cubic zinc rhodium oxide (ZnRh2O4) (Fd-3m)
functional: optB88-vdW
calculated min. direct gap: 0.997 eV
experiment: band gap = 2.2 eV (spinel, approximate)

RuRh3 (Pmmm)
functional: TM
density of states within about 0.2 eV of the Fermi energy: 1.131 states/eV per atom
average band velocity magnitude at EF: 4.541 10⁵ m/s

monoclinic YGa2AlN4 (Pm)
functional: SevenNet-l3i5 (machine-learned potential)
incompressibility: 148 GPa

cubic MoNiAl2 (Fm-3m), +3% biaxial strain in the (001) plane
functional: PBEsol
calculated E_gap: 0.0 eV